Computed values

r2SCAN0 predicts that CoNi2Cl5Br (Cm) (remark: doubtful: it includes the strain energy of another functional's geometry) has a mixing enthalpy with respect to Cm Ni3Cl5Br and Cm Co3Cl5Br of 2.461 meV per atom.